Computed values

gas-phase reaction MnF3 → MnF2 + F by a collision-limit estimate on PBE0-D3(BJ) (remark: not checked against measurements) -> log10 k∞ (s⁻¹), upper bound, 200 °C -17.5, log10 k∞ (s⁻¹), upper bound, 300 °C -11.7, log10 k∞ (s⁻¹), upper bound, 400 °C -7.6